First-principles data

When BaMg2PbH2 (space group #164) is calculated with DFT-r2SCAN, the density is 4.60 g/cm³, the energy above competing phases is 40 meV/atom, the cohesive energy is 2.59 eV/atom and the states at Fermi level is 0.04 per eV per atom. We ran DFT-r2SCAN on MgTi2CN2 (space group P63/mmc) and found that its density is 4.43 g/cm³, its energy above competing phases is 89 meV/atom, its cohesive energy is 6.00 eV/atom and its states at Fermi level is 0.11 per eV per atom. We ran DFT-r2SCAN on TlZrS2 (space group P63/mmc) and found that its density is 6.18 g/cm³, its energy above competing phases is 27 meV/atom, its cohesive energy is 4.78 eV/atom and its states at Fermi level is 0.52 per eV per atom. When Ba2CaBr6 (space group #189) is calculated with r2SCAN+rVV10, the density is 4.77 g/cm³, the energy above competing phases is 17 meV/atom and the cohesive energy is 4.18 eV/atom. When Cs6K2O (space group #139) is calculated with r2SCAN+rVV10, the density is 2.10 g/cm³, the cohesive energy is 1.41 eV/atom and the states at Fermi level is 0.696 per eV per atom. When SrLa4Ti4O15 (space group #158) is calculated with DFT-r2SCAN, the density is 6.05 g/cm³, the energy above competing phases is 16 meV/atom and the cohesive energy is 6.88 eV/atom. When Sc2RhZn3 (space group #166) is calculated with DFT-r2SCAN, the density is 6.63 g/cm³, the cohesive energy is 3.55 eV/atom and the states at Fermi level is 0.698 per eV per atom. We ran r2SCAN+rVV10 on KBeAs (space group #194) and found that its density is 3.05 g/cm³, its energy above competing phases is 15 meV/atom and its cohesive energy is 3.16 eV/atom.